Computed values

Cu5Ag3 in Amm2, no. 38 by HSE06 -> electronic DOS in a window of about ±0.2 eV centered on the Fermi energy 0.246 states/eV per atom